HSE06 gives the (010) surface of MgCd3S3Se (Cm) (6.2 Å film) a calculated E_gap of 2.94 eV.
HSE06 predicts that PtNi4 (I4/m) (remark: doubtful: the cells may be in different spin or electronic states, so their differences needn't come from the stated change) has a density of states within about 0.4 eV of the Fermi energy of 0.387 states/eV per atom, a spin polarisation of the electronic states near the Fermi level of -49.41 % and a largest on-site spin moment of 0.988 μB.
r2SCAN predicts that a neutral Pt-on-Mn antisite in MnPt4Pd3 (I4/mmm) (32-atom cell, from the pure elements) has a defect formation enthalpy ΔHf of 1.93 eV.
HSE03 gives the (11-20) surface plane of ordered In0.75Al0.25Sb (P3m1) (11.3 Å film) a calculated E_gap of 1.29 eV.
PBEsol predicts that Ti3Fe4Ga (P4/mmm) (remark: doubtful) has a density of states within about 0.4 eV of the Fermi energy of 0.734 states/eV per atom.
HSEsol predicts that the (100) surface of Fr2RbNbTe4 (I-42m) (18.4 Å film) (remark: doubtful: the cells may differ in a second way, such as a distortion that only some of them made, so their differences needn't come from the stated change) has an electron affinity (EA) of 3.40 eV.
mBEEF predicts that CsAcS2 (R3m) has a conduction-band effective mass of 0.64 m0.
r2SCAN gives NaGaSe2 (I-42d) a volume of 26.5 Å³/atom.